Q: What does NEVPT2 give for potassium tetrabromozincate (P2<sub>1</sub>/m, no. 11)?
A: The Co(II) ⁴T1(F) d–d band energy is 0.726 eV and the d–d excitation energy to the ⁴T_1(P) state of Co(II) is 2.31 eV.

Task: estimate the NEVPT2 result for Mg<sub>2</sub>SnSiP<sub>4</sub> (I-4, no. 82).
Answer: Co(II) ⁴T1(F) d–d band energy 1.016 eV and d–d excitation energy to the ⁴T_1(P) state of Co(II) 2.43 eV

Q: What does NEVPT2 give for HgCdPCl (Pmma, no. 51)?
A: The Co(II) ⁴T1(F) d–d band energy is 0.681 eV and the d–d excitation energy to the ⁴T_1(P) state of Co(II) is 2.27 eV.

Task: estimate the NEVPT2 result for Mg<sub>2</sub>ZnSe<sub>2</sub>S (Cmc2<sub>1</sub>, no. 36).
Answer: Co(II) ⁴T1(F) d–d band energy 0.814 eV and d–d excitation energy to the ⁴T_1(P) state of Co(II) 2.34 eV

Task: estimate the NEVPT2 result for Mg2ZnSeS2 (Cmc21).
Answer: Co(II) ⁴T1(F) d–d band energy 0.815 eV and d–d excitation energy to the ⁴T_1(P) state of Co(II) 2.34 eV

Q: What does NEVPT2 give for CuZn<sub>2</sub>GaTe<sub>4</sub> (I-42m, no. 121)?
A: The Co(II) ⁴T1(F) d–d band energy is 0.793 eV and the d–d excitation energy to the ⁴T_1(P) state of Co(II) is 2.32 eV.

Q: What does NEVPT2 give for ordered Mg<sub>0.5</sub>Zn<sub>0.5</sub>S (P-4m2, no. 115) (ion: Co2+, site: Mg)?
A: The Co(II) ⁴T1(F) d–d band energy is 0.812 eV and the d–d excitation energy to the ⁴T_1(P) state of Co(II) is 2.35 eV.

Q: What does NEVPT2 give for ordered CdTe<sub>0.25</sub>Se<sub>0.75</sub> (I-42m, no. 121)?
A: The Co(II) ⁴T1(F) d–d band energy is 0.626 eV and the d–d excitation energy to the ⁴T_1(P) state of Co(II) is 2.23 eV.

Task: estimate the NEVPT2 result for ordered Mg<sub>0.2</sub>Zn<sub>0.8</sub>Te (P3m1, no. 156).
Answer: Co(II) ⁴T1(F) d–d band energy 0.683 eV and d–d excitation energy to the ⁴T_1(P) state of Co(II) 2.26 eV

Task: estimate the NEVPT2 result for ordered MgTe<sub>0.75</sub>Se<sub>0.25</sub> (P-4m2, no. 115).
Answer: Co(II) ⁴T1(F) d–d band energy 0.665 eV and d–d excitation energy to the ⁴T_1(P) state of Co(II) 2.26 eV

Task: estimate the NEVPT2 result for HgCdSbBr (Pmma, no. 51).
Answer: Co(II) ⁴T1(F) d–d band energy 0.598 eV and d–d excitation energy to the ⁴T_1(P) state of Co(II) 2.21 eV

Q: What does NEVPT2 give for kesterite Cu2ZnGeS4 (I-4)?
A: The Co(II) ⁴T1(F) d–d band energy is 0.944 eV and the d–d excitation energy to the ⁴T_1(P) state of Co(II) is 2.42 eV.

Q: What does NEVPT2 give for Ag2HgSiSe3S (Cm)?
A: The Co(II) ⁴T1(F) d–d band energy is 0.69 eV and the d–d excitation energy to the ⁴T_1(P) state of Co(II) is 2.33 eV.

Task: estimate the NEVPT2 result for Cd4Te3S (Pmm2).
Answer: Co(II) ⁴T1(F) d–d band energy 0.61 eV and d–d excitation energy to the ⁴T_1(P) state of Co(II) 2.21 eV

Q: What does NEVPT2 give for CdInPSe (R3m, no. 160)?
A: The Co(II) ⁴T1(F) d–d band energy is 0.724 eV and the d–d excitation energy to the ⁴T_1(P) state of Co(II) is 2.28 eV.